[r²SCAN+rVV10//rev-vdW-DF2] reaction SiH3CH3* → SiH2CH3* + H* on Ni/Si-terminated NiSi(111) with 1.9 dmap (1-dimethylamino-2-propoxide) per nm² preadsorbed, 1.54 nm² cell, dmap: 1-dimethylamino-2-propoxide (remark: the same calculation in rev-vdW-DF2 missed its lab check on clean surfaces' barriers; the layer has a lower arrangement that the search missed; the saddle has no imaginary mode on a rigid slab; the barrier may be too low, as DFT didn't follow the whole path; the clean surface's cell may differ in width; the top lies below the separated reactants or products): energy of the transition state less that on the clean surface, both relative to the gas = -0.11 eV
[r2SCAN meta-GGA] amorphous oxide of In and Ga in the atomic ratio 1:5, O atom (bonded to 3 Ga; 2.04 Å from the defect) at an O vacancy (charge +2; the missing O was bonded to 3 Ga; nearest metals Ga at 2.1 Å, Ga at 2.4 Å, Ga at 3.0 Å, Ga at 3.1 Å and Ga at 3.6 Å) (remark: such values missed their lab check; a learned potential made the glass; includes a lasting rearrangement of the glass): quadrupole coupling C_Q of ¹⁷O = 6.44 MHz, field-gradient asymmetry η = 0.20
[rev-vdW-DF2] solid C15H30N3S6Sb (SMILES CCN(CC)C(=S)[S][Sb]([S]C(=S)N(CC)CC)[S]C(=S)N(CC)CC), disordered molecular crystal modeled as ordered, space group P21/c, 4 formula units in the primitive cell (remark: this method missed its lab check on differences between like compounds; probably too high, as the crystal has no thermal expansion or disorder; a very soft mode may overstate the entropy and pressure): sublimation entropy at 298 K and 1 bar = 291 J/(mol K)
[LAK on r²SCAN geometries] amorphous In-Ga-Zn-O (In:Ga:Zn = 1:3:2), O atom (bonded to 2 In and 1 Ga; 3.05 Å from the defect) at an O vacancy (charge 0; the missing O was bonded to 2 In, 1 Ga and 1 Zn; nearest metals In at 1.8 Å, Zn at 1.9 Å, In at 2.3 Å, Zn at 3.2 Å and Ga at 3.2 Å) (remark: such values missed their lab check; a learned potential made the glass; includes a lasting rearrangement of the glass): quadrupole coupling C_Q of ¹⁷O = 5.16 MHz
[r²SCAN+rVV10 with HSE06 band edges] paraguanajuatite (dibismuth triselenide), Sb at the Bi position (Sb_Bi), best-case growth conditions for incorporation, μ_Sb = 0 eV and μ_Bi = -0.37 eV with the elemental standard states as zero (remark: the defect may not keep this charge in a larger cell; not checked against measurements): formation energy with Fermi level at valence band top (charge +1) = 0.32 eV
[RPBE//rev-vdW-DF2] the reaction Rh(CH2CHCH2)2* + O* → Rh(CH2CHCH2)(CH2CHCH)* + OH* on Rh(100): activation barrier from the separately adsorbed reactants = 0.82 eV
[rev-vdW-DF2] pristine (0001) facet of Re, ordered monolayer of the amine C18H39N (R-NH2 → RNH2*, R = octadecyl), 5.08 molecules per square nanometre, with 1 in the computational cell (remark: not checked against measurements): reaction energy per molecule (from the uncoated surface and the gas, negative if favourable) = -2.27 eV, reaction energy per area (from the uncoated surface and the gas, negative if favourable) = -11.5 eV/nm², work function of the uncoated surface = 5.24 eV
[HSE06 (relaxed in HSE06) + transition-state theory with r²SCAN prefactors] vacant O site in amorphous In–Ga oxide (In:Ga = 3:1), sample #3, 180 atoms (remark: a learned potential made the glass; not checked against measurements): log10 of the defect's diffusivity in cm²/s (at 100 °C, Fermi level at the conduction band minimum, with trapping at charge 0) = -18.4
[RPBE] Zr/Ru(10-10) (single adatom) (remark: the same calculation in r2SCAN+rVV10 missed its lab check on metal adatoms; the program warned about an electronic state; the slab's magnetism may be an artefact): adsorption energy from the free atom (negative if bound) = -6.848 eV
[ωB97M-V//r²SCAN+rVV10 with a CCSD(T) cluster correction] H/Ge(111), reaction GeH3SiH3(g) + H* → GeH3* + SiH4(g) (exchange with a surface group; the molecule's Ge atom gives one of its own H atoms to the leaving group, and takes the surface's) at a surface Ge atom, 1.25 nm² surface cell (remark: not checked against measurements): activation barrier (from the adsorbed state) = 1.60 eV, transition-state energy (relative to the separated reactants) = 1.31 eV, reverse barrier (from the adsorbed products) = 1.98 eV, overall barrier (largest rise from any state to a later one, desorption included) = 1.60 eV
[r²SCAN+rVV10] amorphous Si2N2O surface bearing 1.7 NH2 groups, 3.4 OH groups and 3.4 NH groups per square nanometer, etch step (*N)(*O)2Si(NH2) + HF(g) + NH3(g) → (*N)(*O)SiF(NH2) + *OH + NH3(g) (HF breaking the Si-O back bond, with NH3 as the proton's relay), cleavage of the 1.63 Å bond of the Si initially coordinated by O at 1.63 and 1.64 Å and N at 1.71 and 1.72 Å, cell area 1.18 nm² (remark: its edge-sharing tetrahedra may be unusually reactive; one patch of a glass that a learned potential made; one site of one small amorphous model; the surface is metastable, as it has a lower form): zero-point correction to the reaction energy (from the separated reactants to the separated products) = 0.12 eV
[r²SCAN on r²SCAN+rVV10 geometries] distorted, bare (100) slab of cubic TaN, surface Ta atom (bonded to 5 N, and to Ga of the adsorbate; 0.7 Å below the adsorbate-free surface's top heavy atom) beside reacted GaCl3 (split into Cl2Ga (on Ta) and Cl (on Ta)), adsorbate coverage of 0.65 per nm² (remark: the thin slab distorts; the surface is metastable, as it has a lower form; other products may be lower): Bader charge of Ta (ground state) = 1.73 e, Bader charge of Ta (with the core hole, counting its charge) = 1.21 e
[PBEsol on HSE06 geometries] wurtzite AlN (space group P63mc), Ru on Al's site, charge -2, spin 3/2, about C3v symmetry, nucleus: Al with 4 N at 1.87 to 1.91 Å, 5.26 Å from the atom with the most spin, mean of 6 alike: quadrupole coupling eQVzz/h of ²⁷Al = 2.20 MHz, net spin on the atom (in its Voronoi cell) = 0.002 electrons
[r2SCAN meta-GGA] P63mc phase of ZnO incorporating 2.6×10²¹ As atoms per cm³ in place of 6.25% of its Zn atoms, neutral dopants in periodic images, cell of undoped host at r2SCAN, Cs, no SOC (remark: not checked against measurements; one dopant per cell can't show mixed charge states): number of free electrons per dopant = 1
[r²SCAN+rVV10//rev-vdW-DF2] the reaction SiH(CH3)3* → Si(CH3)3* + H* on Ir(111) precovered with 7.8 CH3 per nm², 1.03 nm² cell (remark: the same calculation in rev-vdW-DF2 missed its lab check on clean surfaces' barriers; the barrier may be too high, as the path starts above the reactants' lowest state; the layer rearranges into a higher form than its reference, and a lower one may exist): activation barrier from the adsorbed reactant = 1.20 eV, energy of the transition state relative to the gas-phase reactant = 0.86 eV
[r²SCAN on r²SCAN+rVV10 geometries] amorphous ZrSiO4, one Kr atom, at one cell's lowest site, centred 2.76 Å from the nearest atom of the undisturbed glass, closest contact Kr to O 3.09 Å (remark: not checked against measurements; a learned potential made the glass; bonds of the glass change): solution energy (from the free gas, negative if bound) = 0.33 eV